Computed values

compound, case, functional, remark, result
h-BN, chromium substituting for boron, r2SCAN+rVV10 with HSE06 band edges, this method missed its lab check, "maximum stable charge state, q_max 1 e"
clean Mo(110), "reaction MoO2Br2 → MoBr* + O* + O* + Br* (in which further bonds part too), 1.12 nm² supercell", rev-vdW-DF2//r2SCAN+rVV10, not checked against measurements; other bonds change too, reaction energy to the adsorbed products relative to the separated reactants (annealed surface) -5.99 eV
the aqueous oxidation of the Si-Si bond of Si(SiH3)(OH)2-SiH3 (a cluster model of silicon) by H2O2, "3 further explicit waters, etchant at 1 mol/L, multistep oxidation", LC-ωPBE-D3(BJ)/SMD//B3LYP-D4, this method missed its lab check, "ΔG‡(25 °C, largest rise from reactants or any earlier minimum) 106.0 kJ/mol; log10 of the Eyring rate constant per bond (s⁻¹) at 25 °C and 1 M etchant -5.8"
monoclinic HfO2, "copper substituting for hafnium, total spin moment of 1 μB in the 0 charge state and 2 μB in the -1 charge state, with a metastable structure in the 0 charge state", HSE06, the same atoms are lower as another defect; may be a broken-symmetry spin state; the spin is unsure; from an extrapolated curve; such values missed their lab check, "ΔE_rel at q = 0, initial geometry q = -1 0.95 eV; Huang–Rhys factor in charge state 0, starting from the geometry of charge state -1 28"
clean Si(100)-p(2×2) with buckled dimers, "etch step (*Si)2(*SiBr)SiBr → (*Si)2SiBr2 + *Si (Br moving from its neighbour; once the site has reacted with 1 Br2), 1.18 nm² surface cell", RPBE//r2SCAN+rVV10, r2SCAN+rVV10 missed its lab check on barriers, activation energy 1.74 eV
krypton–cesium neutral-atom pair in isolation, putative electronic ground state, scalar-relativistic r2SCAN, -, E_HOMO at R = 3.5 Å -2.20 eV; E_HOMO at R = 3.75 Å -2.22 eV
CF adsorbed on Ru(0001) precovered with 3.9 C per nm², 1.02 nm² cell, r2SCAN+rVV10//rev-vdW-DF2, the same calculation in rev-vdW-DF2 missed its lab check on clean surfaces; the search may have missed a lower arrangement of the layer, "formation energy referenced to gas-phase CH4, HF and H2 1.65 eV; ΔΔE_ads vs. clean surface (positive = weaker binding) 0.53 eV"
MoF6 adsorption complex on Si0.5Ge0.5(100)-(2x1) at an hydrogen coverage of one atom per dimer atom, "intact molecule, surface coverage 0.82 nm^-2", r2SCAN+rVV10, "the gap nearly closes, so it's sensitive to the cell and method; one random arrangement of the alloy; at best metastable, as a reacted form is lower in r2SCAN+rVV10", net atoms-in-molecules (Bader) charge on the adsorbate -0.48 e; adsorption-induced vacuum level shift 1.02 eV; adsorbate spin magnetic moment from Hirshfeld partitioning (absolute value) 0.44 μB